DFT results

compound; theory; final-state energy relative to the initial state of the hop [eV]; migration energy [eV]
O–Si(IV)–O hopping pathway for boron at the interface between Si(001) and SiO2 (structure B, around site no. 10, Si–O–Si bridges of 137° and 121°); PET-MAD (a learned potential); 0.726; 2.30
Ga hopping along O-Zr(for Si⁴⁺)-O at a Si(110)/SiO2 interface, model C (around 1: Si-O-Si 123° and 144°) with charge +1; PET-MAD (a learned potential); -0.616; 0.0106
C hop NH (O site) → Ge (Si⁴⁺ site) → NH (O site) at SiO2/Si(001) (model A, around site 4, Si-O-Si = 126° and 162°, ε = -3.0%); r2SCAN (VASP, on a learned potential's structure); 1.59; 3.49
Ga hopping along Sn(for Si²⁺)-O-Si²⁺ at a Si(001)/SiO2 interface, model B (across 13: Si-O-Si 143°); PET-MAD (a learned potential); 0.329; 0.391
Si¹⁺–Si¹⁺–O migration pathway of Pb in Si(110)/SiO2 interface model D (entry 51, r(Si–Si) = 2.46 Å, θ(Si–O–Si) = 149°) at ε = +4.0%; PET-MAD (a learned potential); -0.428; 0.422
interfacial Si diffusion step in Si(001)/SiO2 model A (route Si³⁺–O–Si⁴⁺, across #1, θ(Si–O–Si) = 118°); PET-MAD (a learned potential); 0.629; 0.843
O hopping along Si³⁺-Si³⁺-O at a Si(001)/SiO2 interface, model B (entry 1: Si-Si 2.26 Å, Si-O-Si 123°); PET-MAD (a learned potential); 6.09; 6.09
S hopping along Si³⁺-O-Si³⁺ at a Si(110)/SiO2 interface, model C (across 24: Si-O-Si 141°) at -0.1% strain; PET-MAD (a learned potential); 0.431; 0.517
Mg migration along the O–Sn–O pathway (Sn substituted for Si⁴⁺) at the Si(110)/SiO2 interface (model B, around site 23, Si–O–Si angles of 139° and 128°); PET-MAD (a learned potential); 2.18; 2.77
S hopping along Sn(for Si²⁺)-Se(for O)-Ge(for Si⁴⁺) at a Si(111)/SiO2 interface, model C (across 31: Si-O-Si 144°); PET-MAD (a learned potential); -0.592; 0.344
Al diffusion path Ge–O–Si⁴⁺ across bridge 40 (∠Si–O–Si = 159°) in Si(111)/SiO2 interface model A with Ge substituting for Si³⁺; HSE06 hybrid DFT; 0.972; 1.55
H migration along Si⁰–Ge–CH2 (Ge on the Si²⁺ site, CH2 on the O site) at the Si(110)/SiO2 interface under +3.0% strain (model H, entry 20, Si–Si = 2.40 Å, ∠Si–O–Si = 129°); r2SCAN (CP2K, on a learned potential's structure); -0.0189; 1.77
P hopping along O-Ge(for Si⁴⁺)-O at a Si(001)/SiO2 interface, model A (around 12: Si-O-Si 136° and 139°); PET-MAD (a learned potential); 0.883; 1.52
Si hopping along O-Ge(for Si⁴⁺)-O in amorphous SiO2, model E (around 32: Si-O-Si 120° and 133°) at +1.5% strain; PET-MAD (a learned potential); -1.01; 0.615
Ge hopping along Si²⁺-O-Si⁴⁺ at a rough Si(001)/SiO2 interface (across 26: Si-O-Si 159°); PET-MAD (a learned potential); 0.417; 0.772
N hopping along NH(for O)-Si⁴⁺-CH2(for O) at a Si(110)/SiO2 interface, model A (around 19: Si-O-Si 139° and 147°) at -1.2% strain; PET-MAD (a learned potential); -0.797; 1.18